Within DFT-LDA, MnFeNi6 [P4/mmm] (+3% uniaxial strain along [001], other dimensions held) is found to have a mean distance to the nearest neighbour of 2.437 Å, a shortest distance from Ni to its first shell of neighbours of 2.428 Å and a longest distance from Ni to its first shell of neighbours of 2.490 Å.
Within DFT-LDA, ordered AlP0.5As0.5 [P3m1] (+1.5% uniaxial strain along [11-20], other dimensions held) is found to have a mean distance to the nearest neighbour of 2.385 Å, a shortest distance from As to its first shell of neighbours of 2.419 Å and a longest distance from As to its first shell of neighbours of 2.442 Å.
Within DFT (PBE), ordered Ga0.25Al0.75Sb [R3m] (+1.5% biaxial strain in the (0001) plane, other dimensions held) is found to have a mean distance to the nearest neighbour of 2.712 Å, a shortest distance from Ga to its first shell of neighbours of 2.708 Å and a longest distance from Ga to its first shell of neighbours of 2.729 Å.
Within DFT (PBE), ordered InAs0.625Sb0.375 [Pm] (+3% biaxial strain in the (100) plane, other dimensions held) is found to have a mean distance to the nearest neighbour of 2.758 Å, a shortest distance from In to its first shell of neighbours of 2.701 Å and a longest distance from In to its first shell of neighbours of 2.926 Å.